Computed values

Al5 Ga1 Sb6(010) surface (space group Cm, monoclinic), 13.2 Å film | PBE+D3(BJ) | E_vac − E_VBM: 4.6 eV
ordered Ge₀.₅Si₀.₅O₂(010) surface (space group Pc, monoclinic), 14.1 Å film | DFT-PBEsol | E_vac − E_VBM: 8.0 eV
Ge1 Sb2 Se4, Bi at the Sb position (Bi_Sb) (site 2 of 2) in a sheet, 1 in 8 | DFT-r2SCAN (remark: doubtful) | E_vac − E_VBM: 5.8 eV
Al3 Ga2 In1 Te6, 2D form | HSE06@PBE (remark: doubtful) | E_vac − E_VBM: 5.5 eV
Br1 Cs3 I2(100) surface (space group Cmmm, orthorhombic), 15.7 Å film | DFT-PBE | E_vac − E_VBM: 4.8 eV
B1 Cu2 Ga1 Se4(100) surface (space group I4̄, tetragonal), 5.3 Å film | DFT (LDA) | E_vac − E_VBM: 5.6 eV
ordered Mg₀.₅Zn₀.₅O(010) surface (space group Cm, monoclinic), 8.2 Å film | DFT-PBE | E_vac − E_VBM: 5.6 eV
Ge1 S2 Se2 Sn1, 2D form | DFT-PBE (remark: doubtful) | E_vac − E_VBM: 5.9 eV
Cd2SSe (space group R-3m), (11-20) surface, 7.8 Å film | DFT-r2SCAN | E_vac − E_VBM: 5.3 eV
Ba1 Ca2 S3(112̄0) surface (space group P3̄m1, trigonal), 4.1 Å film | PBE+D4 | E_vac − E_VBM: 4.7 eV
ordered InAs₀.₅Sb₀.₅(112̄0) surface (space group P3m1, trigonal), 4.5 Å film | DFT-PBE | E_vac − E_VBM: 5.1 eV
BeCdSSe (space group R3m), (11-20) surface, 7.7 Å film | DFT-PBEsol | E_vac − E_VBM: 6.1 eV
Cl1 Na1(001) surface, 11.2 Å film | DFT-r2SCAN | E_vac − E_VBM: 7.0 eV [measured: Cl1 Na1 (Fm-3m): ionisation energy 8.54 eV (photoelectric threshold)]
hexagonal La₂O₂S(101̄1) surface (space group P3̄m1, trigonal), 9.3 Å film | DFT-r2SCAN | E_vac − E_VBM: 5.0 eV
ordered Cd₀.₅Zn₀.₅Te(112̄0) surface (space group R3m, rhombohedral), 9.0 Å film | DFT-PBE | E_vac − E_VBM: 5.3 eV
β-GaS (space group P63/mmc), sheet, 2 layers | r²SCAN+D4 | E_vac − E_VBM: 6.2 eV [measured: GaS (P63/mmc): ionisation energy 6.5 eV]
O5 Ta2(010) surface (space group Cmmm, orthorhombic), 19.5 Å film | HSE03 | E_vac − E_VBM: 6.5 eV
BiSbSeTe2 (space group C2/m), sheet, 1 layer | PBE+D3(BJ) | E_vac − E_VBM: 5.1 eV
Cs1 I2 Tl1(101̄0) surface (space group P3̄m1, trigonal), 9.0 Å film | DFT-PBEsol | E_vac − E_VBM: 5.6 eV
S1 Se4 Sn3 Te1, 2D form | SCAN (remark: doubtful) | E_vac − E_VBM: 5.5 eV
MgSiO3, (100) film, about 12 Å thick (on the ordered crystal's own axes), with Se for the outermost O | HSEsol | E_vac − E_VBM: 4.6 eV
H2 O2 Zn1, neutral vacancy on the O sublattice (V_O) in a sheet, 35-atom cell | HSE06@PBE (remark: doubtful) | E_vac − E_VBM: 5.0 eV
β-Y2Si2O7 (space group C2/m), (110) surface, 10.7 Å film | DFT-PBEsol | E_vac − E_VBM: 6.4 eV
La2CdSnO6 (space group P21/c), (001) surface, 6.0 Å film | DFT-PBE | E_vac − E_VBM: 5.4 eV
ordered W₀.₅Mo₀.₅S₂ (space group Pm, monoclinic), 2D form, 2 layers | DFT (LDA) (remark: doubtful) | E_vac − E_VBM: 5.6 eV
Bi4 Sb2 Te9 (space group C2/m, monoclinic), 2D form, 1 layer | DFT-HSE06 | E_vac − E_VBM: 5.5 eV
monoclinic Ga₂O₃(100) surface, 6.1 Å film | DFT-PBE | E_vac − E_VBM: 7.1 eV
ordered Zr₀.₅Hf₀.₅O₂(010) surface (space group P2₁/m, monoclinic), 3.4 Å film | MS2 | E_vac − E_VBM: 7.4 eV
Sb4SeTe5 (space group C2/m), sheet, 1 layer | DFT (LDA) | E_vac − E_VBM: 5.0 eV
As2 Te3, 2D form | rSCAN | E_vac − E_VBM: 4.9 eV
ordered Ga₀.₅Al₀.₅N(010) surface (space group Pmc2₁, orthorhombic), 5.5 Å film | DFT-PBEsol | E_vac − E_VBM: 5.8 eV
wurtzite AlSb(112̄0) surface (space group P6₃mc, hexagonal), 10.9 Å film | DFT-r2SCAN | E_vac − E_VBM: 5.2 eV [measured: AlSb (phase not stated): ionisation energy 5.22 eV (photothreshold)]